Al$_{2}$HfO$_{6}$Sn (P4/mmm), under 6 GPa pressure by DFT (PBE) => relative volume variation -2.866 %
Na$_{3}$PS$_{4}$ (sodium thiophosphate) (P$\bar{4}$2$_{1}$c), under 6 GPa pressure by DFT-LDA => relative volume variation -12.91 %
Mn$_{3}$NSn (R$\bar{3}$m), under 8 GPa pressure by DFT (PBE) => relative volume variation -9.185 %
TiMoN2 (R-3m), at 6 GPa by DFT (PBE) => relative volume variation -1.878 %
SiO$_{2}$ (silica) (P6$_{3}$22), under 2 GPa pressure by DFT (PBE) => relative volume variation -5.449 %
Co$_{4}$GeNi (P$\bar{6}$m2), under 7.5 GPa pressure by DFT (r2SCAN) => relative volume variation -3.543 %
CsInO$_{2}$ (P6$_{3}$/mmc), under 8 GPa pressure by DFT (PBEsol) => relative volume variation -6.947 %
SrZrSe$_{3}$ (strontium zirconium selenide) (P6$_{3}$/mmc), under 2 GPa pressure by DFT (r2SCAN) => relative volume variation -4.329 %